Calculated properties

| Compound | Case | Functional | Remark | Intensity-weighted average harmonic wavenumber [cm^-1] |
|---|---|---|---|---|
| (0001) surface of α-quartz SiO$_2$ bearing 9.7 geminal silanols per nm² | band of the antisymmetric deformation of CH3 bonded to Si (6 modes per cell) at the reacting site after the step O-H* + SiMe3(NMe2) → O-SiMe3* + HNMe2, slab model with a cell area of 1.4 nm² | DFT-PBEsol | such values missed their lab check in r2SCAN+rVV10; the product may have lower forms | 1391 |